DFT results

According to PBEsol (partly with r2SCAN force constants) + T-matrix and Boltzmann transport, a fluorine-on-oxygen substitution in monoclinic HfO2 [P21/c, no. 14] (threefold O site, charge -1, no free-carrier scattering, 1e20 defects/cm³) (remark: the same calculation in r2SCAN missed its lab check on dopants that give free carriers; the defect's scattering is probably a little low; the change in the bonds probably reaches beyond the atoms calculated; the host's anharmonic force constants fit less well than usual; sensitive to a small gap between the defect's levels) has a mean phonon-defect scattering rate τ⁻¹ at 1.5 THz from the force-constant perturbation V_K alone of 4.3 ns⁻¹, a mean phonon-defect scattering rate τ⁻¹ at 2 THz from the force-constant perturbation V_K alone of 15 ns⁻¹, a mean phonon-defect scattering rate τ⁻¹ at 3 THz from the force-constant perturbation V_K alone of 60 ns⁻¹, a mean phonon-defect scattering rate τ⁻¹ at 4 THz from the force-constant perturbation V_K alone of 71 ns⁻¹, a mean phonon-defect scattering rate τ⁻¹ at 6 THz from the force-constant perturbation V_K alone of 60 ns⁻¹ and a mean phonon-defect scattering rate τ⁻¹ at 8 THz from the force-constant perturbation V_K alone of 87 ns⁻¹. According to PBEsol (partly with r2SCAN force constants) + T-matrix and Boltzmann transport, a tellurium-on-antimony substitution in zinc-blende GaSb [F-43m, no. 216] (charge +1, no free-carrier scattering, 1e20 defects/cm³) (remark: the same calculation in r2SCAN missed its lab check on dopants that give free carriers; the defect's scattering is probably a little low; the host's gap nearly or wholly closes in this functional) has a mean phonon-defect scattering rate τ⁻¹ at 0.5 THz from the force-constant perturbation V_K alone of 0.0077 ns⁻¹, a mean phonon-defect scattering rate τ⁻¹ at 1 THz from the force-constant perturbation V_K alone of 0.31 ns⁻¹, a mean phonon-defect scattering rate τ⁻¹ at 1.5 THz from the force-constant perturbation V_K alone of 6.3 ns⁻¹, a mean phonon-defect scattering rate τ⁻¹ at 2 THz from the force-constant perturbation V_K alone of 3.9 ns⁻¹ and a mean phonon-defect scattering rate τ⁻¹ at 3 THz from the force-constant perturbation V_K alone of 3.4 ns⁻¹. At the HSE06 (partly with r2SCAN force constants) + T-matrix and Boltzmann transport level, a tin-on-phosphorus substitution in zinc-blende AlP [F-43m, no. 216] (charge -1, no free-carrier scattering, 1e20 defects/cm³) (remark: the same calculation in r2SCAN missed its lab check on dopants that give free carriers; the defect's scattering is probably a little low) shows a mean phonon-defect scattering rate τ⁻¹ at 1 THz from the force-constant perturbation V_K alone of 0.045 ns⁻¹, a mean phonon-defect scattering rate τ⁻¹ at 1.5 THz from the force-constant perturbation V_K alone of 0.26 ns⁻¹, a mean phonon-defect scattering rate τ⁻¹ at 2 THz from the force-constant perturbation V_K alone of 1.1 ns⁻¹, a mean phonon-defect scattering rate τ⁻¹ at 3 THz from the force-constant perturbation V_K alone of 17 ns⁻¹, a mean phonon-defect scattering rate τ⁻¹ at 4 THz from the force-constant perturbation V_K alone of 93 ns⁻¹ and a mean phonon-defect scattering rate τ⁻¹ at 6 THz from the force-constant perturbation V_K alone of 70 ns⁻¹. At the HSE06 (partly with r2SCAN force constants) + T-matrix and Boltzmann transport level, a nitrogen-on-oxygen substitution in β-Ga2O3 (threefold (two tetrahedral Ga neighbors) O site, charge +1, N relaxed off the site, no free-carrier scattering, 1e20 defects/cm³) (remark: the same calculation in r2SCAN missed its lab check on dopants that give free carriers; the defect's scattering is probably a little low; the longest shear waves are probably too slow) shows a mean phonon-defect scattering rate τ⁻¹ at 1 THz from the force-constant perturbation V_K alone of 0.16 ns⁻¹.